Computed values

Crystal & Symmetry & Case & Theory & Remark & Result \\
\hline
Ga$_{3}$N$_{2}$O$_{2}$F$_{11}$ & P2$_{1}$/c & - & r²SCAN+rVV10 & - & bulk modulus K 53 GPa \\
CuHgGaGeTe5 & C2 & - & HSE06 & - & magnetic moment 0.00 μB per atom \\
Ge$_{15}$Si$_{3}$Se$_{28}$S$_{8}$ & P222 & gap: own, wavelength: 589, thickness: 500 & r²SCAN with independent particles and HSEsol's gap, where absorption reaches 1 per μm & by direct transitions alone, 0.20 eV above the indirect gap & absorption onset (α = 1 μm⁻¹) 2.13 eV \\
TaWC & P3m1 & - & r²SCAN & - & modulus of elasticity in shear 173 GPa; E-modulus 434 GPa \\